Formula & System & Theory & Remark & Result \\
\hline
low-density amorphous InGaZnO$_{4}$ (4.75 g/cm³) & O atom (of a hydroxyl; neighbours Ga at 1.92 Å (which has 4 O), Ga at 1.96 Å (4 O); H at 0.967 Å; 0.97 Å from the defect) at an O vacancy holding two H (charge +2; as one H on metal and a hydroxyl; the missing O was bonded to 2 In and 1 Ga; nearest metals Ga at 1.7 Å, In at 2.0 Å, In at 2.4 Å, Ga at 3.3 Å and Zn at 3.8 Å) & HSE06 ΔSCF on r2SCAN geometries & a learned potential made the glass; without the cell's charged background, about 0.2 eV higher per unit of positive charge & O 1s BE shift vs. mean O BE of the defect-free film 2.56 eV \\
Si(001)-2×1 surface without adsorbates & band of the Si-Si stretch of Si bonded to two Cl and two Si (mixed with the symmetric Si-Cl stretch of Cl bonded to Si; the higher in wavenumber of 2 such; one mode per cell) at the reacting site after the step SiCl2(g) → SiCl2* (at the two atoms of one dimer (bare Si and bare Si)), 2.4 nm² cell & r2SCAN+rVV10 & the product may have lower forms & ⟨d⟩ of the stretching bonds 2.315 Å; bond-projected interatomic force constant in Cartesian coordinates 8.8 eV/Å²; portion of the band attributable to the stated motion 49 % \\